First-principles data

According to r2SCAN meta-GGA, Nb2FeP (space group P2_1/m) has a Fermi-level DOS projected onto Nb 4d orbitals (per eV per Nb atom) of 0.43, a Fermi-level DOS projected onto Fe 3d orbitals (per eV per Fe atom) of 0.67 and a Fermi-level DOS projected onto P 3p orbitals (per eV per P atom) of 0.12.
According to r2SCAN meta-GGA, BiGa2IrO8 (space group Cmmm) has a principal component of the electric field gradient at the bismuth site of 34.6 ×10²¹ V/m², an asymmetry parameter η of the Bi EFG tensor of 0.54, a Bi NQCC (absolute value) of 353 MHz, a frequency of the uppermost Bi NQR line of 57.5 MHz, a principal component of the electric field gradient at the gallium site of -2.63 ×10²¹ V/m² and an asymmetry parameter η of the Ga EFG tensor of 0.93.
According to r2SCAN meta-GGA, SrTmCuSe3 (space group Cmcm) has a principal component of the electric field gradient at the strontium site of 1.99 ×10²¹ V/m², an asymmetry parameter η of the Sr EFG tensor of 0.96, a Sr NQCC (absolute value) of 14.7 MHz, a frequency of the uppermost Sr NQR line of 2.25 MHz, a principal component of the electric field gradient at the copper site of 1.05 ×10²¹ V/m² and an asymmetry parameter η of the Cu EFG tensor of 0.66.
According to r2SCAN meta-GGA, Ti2RhPt (space group C2/m) has a Fermi-level DOS projected onto Ti 3d orbitals (per eV per Ti atom) of 1.06, a Fermi-level DOS projected onto Rh 4d orbitals (per eV per Rh atom) of 0.32 and a Fermi-level DOS projected onto Pt 5d orbitals (per eV per Pt atom) of 0.19.